First-principles data

Hf3ZrO8 (P-42m) by GGA-PBEsol => calculated smallest direct gap 4.467 eV
Cu3TeS3Cl (R3m) by GW (G₀W₀@PBEsol) => calculated smallest direct gap 1.279 eV
Li<sub>5</sub>AgCl<sub>6</sub> (P-3m1) by HSE06@PBE => calculated smallest direct gap 5.062 eV
orthorhombic zinc silicon nitride (Pna2<sub>1</sub>), +1.5% uniaxial strain along [100] by HSE06@PBE => calculated smallest direct gap 5.184 eV
ordered W<sub>0.5</sub>Mo<sub>0.5</sub>S<sub>2</sub>, atomically thin sheet by HSEsol (remark: doubtful: the step to a band edge, which was taken from another method's bands, may not hold here) => calculated smallest direct gap 0.333 eV
ordered Sn<sub>0.75</sub>Si<sub>0.25</sub>O<sub>2</sub> (Cmmm), +3% biaxial strain in the (100) plane by BLYP => calculated smallest direct gap 0.639 eV
Sc6GaN7 (Immm), -1% biaxial strain in the (100) plane by GGA-PBEsol (remark: doubtful: the gap is so narrow that the bands may be crossed or inverted) => calculated smallest direct gap 0.325 eV
In<sub>2</sub>AlP<sub>2</sub>As (P3m1), at 0.5 GPa by HSE06@PBE => calculated smallest direct gap 1.559 eV